Computed values

theta-Al2O3 (C2/m), hafnium–fluorine complex (HfAl–FO), charge -1, spin 1/2, on the O site with 3 Al at a mean 1.83 Å and the Al site with 6 O at a mean 1.93 Å, about C1 symmetry, nucleus: Al with 3 O at 1.80 to 1.89 Å, 2.8 Å from the atom with the most spin / HSE06 (remark: the isotropic part lacks core polarization) / ²⁷Al Fermi contact coupling A_iso 12.8 MHz / axial part b of the aluminum-27 hyperfine interaction (A∥ = A_iso + 2b) 11.9 MHz
wurtzite AlN (P63mc), Ge on Al's site next to Ge on Al's site, charge +1, spin 1/2, about Cs symmetry, nucleus: Al with 4 N at 1.88 to 1.90 Å, 6.23 Å from the atom with the most spin, mean of 2 alike / PBEsol on HSE06 geometries (remark: this charge is never the stable one; rough, as it's sensitive to the k-mesh; the isotropic part lacks core polarization) / ²⁷Al Fermi contact coupling A_iso 18.0 MHz / axial part b of the aluminum-27 hyperfine interaction (A∥ = A_iso + 2b) 0.23 MHz